formula & symmetry & theory & result \\
\hline
dolomite calcium magnesium carbonate & R-3 & DD-r²SCANH & calculated energy gap 9.77 eV \\
BaSe3 (barium triselenide) & P-42_1m & r2SCAN & E_form -1.24 eV/atom \\
gallium osmium oxide (GaOsO4) & P2_1/c & r2SCAN & magnetization M 0.00 μB per atom \\
titanium aluminum carbide (Ti5Al2C3) & R-3m & r2SCAN & volume per atom 13.1 Å3/atom \\